Compound; Symmetry; System; Method; Surface energy σ [J/m^2]
hexagonal Ag3Al intermetallic; P63/mmc, #194; (11-20) facet; DFT (r2SCAN); 1.04